Computed values

Within ωB97M-V/SMD//B3LYP-D4, the second transition state in the aqueous oxidation of the Si-Si bond of Si(OH)3-SiH2PH2 (a cluster model of phosphorus-doped silicon) by peracetic acid (3 further explicit waters, etchant at 1 mol/L, multistep oxidation; at this point: H transfer) is found to have a WBI of the Si–Si bond to the leaving group of 0.83, an IAO partial charge of the central Si of 1.50 e and an IAO charge on the leaving Si of 0.29 e.
Within RPBE on rescaled r2SCAN geometries, H bound to the Ta vacancy in TaSi₂ (tantalum disilicide) [P6₂22, hexagonal] (H coordinated by 2 Si and 1 Ta) (remark: not checked against measurements) is found to have a ZPE-uncorrected E_bind(H_i–vacancy) with attraction taken as positive of 0.53 eV and a trapping energy of interstitial hydrogen at the vacancy (positive if trapping is favourable, including r2SCAN zero-point energy) of 0.55 eV.
An O atom (bonded to 3 Ga; 2.66 Å from the defect) at interstitial H (charge -1; as H on metal; nearest metals In at 1.8 Å, Ga at 2.2 Å, Ga at 2.5 Å, Ga at 2.7 Å and In at 2.8 Å) in amorphous In-Ga-Zn-O (In:Ga:Zn = 1:4:1) was studied in DFT (r2SCAN) (remark: not checked against measurements; a learned potential made the glass; usually not the lowest form at this charge; includes a lasting rearrangement of the glass; without the cell's charged background, about 0.2 eV higher per unit of positive charge; with the core hole its sign may differ), where its O 1s binding energy shift without final-state effects, relative to the O average in the defect-free film equals 0.41 eV and its initial-state contribution to the O 1s binding energy shift, referenced to the same atom with no defect present equals 0.07 eV.
Within r2SCAN on HSE06 geometries, a defect pair of a vacancy on the Mg sublattice and B replacing Mg (V_Mg–B_Mg) in MgO (magnesium oxide) (charge 0, spin 1/2, about Cs symmetry, nucleus: O with 5 Mg at 2.13 to 2.23 Å, with the most spin) (remark: HSE06, which gave the structure, may spread the hole too far) is found to have a ¹⁷O nuclear quadrupole coupling e²Qq/h of -10.4 MHz and a Voronoi spin population of the atom of 0.574 electrons.
the reaction Ir(acac)(CO)2(g) + 1/2 CH3OH(g) → Ir(s) + Hacac(g) + 1/2 HCHO(g) + 2 CO(g) (Hacac: acetylacetone (enol), acac: acetylacetonate) was studied in r2SCAN+rVV10//rev-vdW-DF2 (remark: this method missed its lab check, putting depositions too far uphill), where its reaction energy (electronic) equals 1.83 eV, its Gibbs free energy of reaction at 200 °C and 1 bar partial pressure of each gas equals 0.21 eV, its Gibbs free energy of reaction at 300 °C and 1 bar partial pressure of each gas equals -0.08 eV and its Gibbs free energy of reaction at 400 °C and 1 bar partial pressure of each gas equals -0.37 eV.
initially bare tetragonal SrTiO3(001), TiO2-ended, after replacing 7.4 O per nm² by S (1.21 nm² cell) was studied in r2SCAN+rVV10 (remark: a rebuilt layer, which a real surface needn't reach), where its no. of broken back bonds (whole cell) equals 8.
CF₂C(O)CC(CF₃)O on Al/Cu-terminated η2-CuAl(001) (axis setting b < c < a) was studied in optB88-vdW//rev-vdW-DF2 (remark: the same calculation in rev-vdW-DF2 missed its lab check), where its ΔE_form (ref. H₂O(g), CH₄(g), HF(g), H₂(g)) equals 7.08 eV.
Within r2SCAN+rVV10 with HSE06 band edges, Be replacing Pb (Be_Pb) in rock-salt lead selenide (remark: this method missed its lab check) is found to have a single stable charge state of the dopant of 0.00 e.
gaseous CoCp(PMe3) (name: (cyclopentadienyl)(trimethylphosphine)cobalt) was studied in binary-encounter-Bethe (BEB) theory on Hartree-Fock orbitals with an ωB97M-V threshold (remark: not checked against measurements), where its electron-impact ionisation rate coefficient for Maxwellian electrons at kT = 2 eV equals 1.5e-15 m³/s, its electron-impact ionisation rate coefficient for Maxwellian electrons at kT = 3 eV equals 7.9e-15 m³/s, its electron-impact ionisation rate coefficient for Maxwellian electrons at kT = 5 eV equals 4e-14 m³/s and its electron-impact ionisation rate coefficient for Maxwellian electrons at kT = 10 eV equals 1.8e-13 m³/s.
Within DFT (r2SCAN), H_i near a-SiO₂ on β-Ga₂O₃(2̄01) (5.2 Å into the β-Ga2O3 from interface 2, bonded to 1 O at charge +1, bonded to 2 Ga at charge -1) (remark: one site in one model; shallow levels aren't counted; its depth differs with its charge) is found to have a stable charge across the gap of β-Ga2O3 of 1 e.
Within r2SCAN+rVV10, a C atom (in C12H29N3Ta; bonded to N and 3 C) of the adsorbed product of the step O-H* + Ta(NtBu)(NEt2)3 → O-Ta(NtBu)(NEt2)2* + HNEt2 on amorphous InGaZnO₄ with a surface OH density of 6.9 nm⁻² (at a coverage of 0.86/nm²) (remark: one small patch, and a learned potential made the glass; the surface is metastable, as it has a lower form; the product may have lower forms) is found to have a bonded C–N distance of 1.44 Å, a shortest C–C bond of 1.53 Å, a longest C–C bond length of 1.54 Å and a vertical distance above the highest heavy atom of the adsorbate-free surface of 2.8 Å.
Cu solute in AlMo₃ [Pm3̄n, cubic] (rich limits from the elemental reference phases or the onset of spontaneous vacancy formation, neglecting secondary compound phases) was studied in PBEsol on r2SCAN geometries (remark: the same calculation in r2SCAN missed its lab check; this route is in doubt), where its Mo-rich equilibrium activation enthalpy of diffusion via V_Mo, with its most stable site as the zero of energy equals 7.16 eV and its equilibrium activation energy for diffusion by the Mo vacancy mechanism, relative to its most stable site (Al-rich limit) equals 5.57 eV.
the gas-phase dissociative ionization e⁻ + Nb(NMe2)3 → Nb(NMe2)2 + NMe2⁺ (rearranged) + 2 e⁻ was studied in PBE0-D3(BJ)//ωB97X-D3(BJ) (remark: not checked against measurements), where its thermodynamic threshold energy at 0 K equals 9.14 eV.
near-interface H interstitial in GeO₂/Ge(001) (5.0 Å inside a-GeO₂ from interface 1, O coordination number 1 (q = +1) and 1 (q = -1)) was studied in hybrid DFT (HSE06) (remark: one site in one model; a metastable level; includes a wider rearrangement of the stack; the H stays a proton, with its electrons on the stack's own atoms; not converged with the cell's size; this method missed its lab check), where its offset ΔQ of the potential energy minima in the configuration coordinate diagram, 0/-1 equals 10.7 amu^½ Å.
the reaction Cu(hfac)(vtms)* → Cu(CF3C(O)CC(CF3)O)(vtms)* + H* on Al-terminated θ-CuAl2(001) precovered with 5.5 C2H5 per nm² (1.83 nm² cell, hfac: hexafluoroacetylacetonate, vtms: vinyltrimethylsilane, SiC5H12) was studied in rev-vdW-DF2 (remark: this method missed its lab check on clean surfaces' barriers; the surface itself rearranges; it may split as it lands; the layer rearranges into a higher form than its reference, and a lower one may exist), where its activation barrier relative to the adsorbed reactant equals 3.18 eV.
Within DFT (r2SCAN), an O atom (bonded to 2 In, 1 Ga and 1 Zn; 3.28 Å from the defect) at an O vacancy holding one H (charge +1; as H on metal; the missing O was bonded to 2 In and 2 Ga; nearest metals Ga at 1.8 Å, Ga at 2.1 Å, In at 2.5 Å, In at 2.6 Å and In at 3.6 Å) in amorphous In-Ga-Zn-O (In:Ga:Zn = 3:2:1) (remark: not checked against measurements; a learned potential made the glass; without the cell's charged background, about 0.2 eV higher per unit of positive charge; with the core hole its sign may differ) is found to have an O 1s binding energy shift without final-state effects, relative to the O average in the defect-free film of 0.57 eV and an initial-state contribution to the O 1s binding energy shift, referenced to the same atom with no defect present of 0.10 eV.